Calculated properties

When Mo₃WS₂Se₆ [Cm, monoclinic] (-1.5% (100) biaxial strain) is calculated with r2SCAN+D3(BJ), the a is 26.55 Å, the unit cell dimension b is 3.217 Å, the lattice constant c is 5.570 Å, the theoretical density is 7.196 g/cm³, the average nearest-neighbour interatomic distance is 2.454 Å and the minimum first-shell distance around S is 2.391 Å.